DFT results

ordered InP0.5Sb0.5 [Pmn2_1]; PBE; highest phonon frequency at q = 0 for the cell used in the calculation 291.7 1/cm
NaLiC2 [C2]; PBE0; theoretical largest energy gap near the Fermi level 5.455 eV; theoretical gap between the highest occupied and lowest unoccupied levels 5.455 eV